ScMgAl2B2C2 (P3m1) by r2SCAN meta-GGA -> magnetization M 0.00 μB per atom
Pt2HfGe (P63/mmc) by r2SCAN meta-GGA -> magnetization M 0.00 μB per atom
Pb4GdTe5 (C2/m) by r2SCAN+rVV10 (remark: the magnetic order is undecided) -> magnetization M 0.67 μB per atom
RbHgBr3 (P4/mmm) by r2SCAN+rVV10 -> magnetization M 0.00 μB per atom
Nb2Co2GaSb (P-4m2) by r2SCAN meta-GGA -> magnetization M 0.00 μB per atom
Ta3Ru5B2 (P4/mbm) by DFT (PBE) -> magnetization M 0.00 μB per atom
PdSi2Se5 (Pm) by optB86b-vdW -> magnetization M 0.00 μB per atom
KCo3O6 (P-31m) by r2SCAN meta-GGA -> magnetization M 0.00 μB per atom
LiNi3O6 (R3) by r2SCAN+U -> magnetization M 0.10 μB per atom
HfTaGaC (R3m) by DFT (PBEsol) -> magnetization M 0.00 μB per atom
Eu2Pd3AuGa4 (P-4m2) by r2SCAN meta-GGA (remark: the magnetic order is undecided) -> magnetization M 0.00 μB per atom
ScUHf2N4 (R3m) by r2SCAN meta-GGA (remark: the magnetic order is undecided) -> magnetization M 0.27 μB per atom
SrCaMnP2 (Cc) by r2SCAN meta-GGA -> magnetization M 0.00 μB per atom
TlAuCl2 (Cmme) by r2SCAN meta-GGA -> magnetization M 0.00 μB per atom
Pb2YAgSe4 (Cmmm) by r2SCAN meta-GGA -> magnetization M 0.00 μB per atom
SbSF (Cmc21) by r2SCAN meta-GGA -> magnetization M 0.00 μB per atom